Fm-3m CaO(100) on Cmcm InI(010) by r2SCAN+rVV10 with HSE06 band edges → valence offset (film less substrate) -1.21 eV, conduction offset (film less substrate) 2.69 eV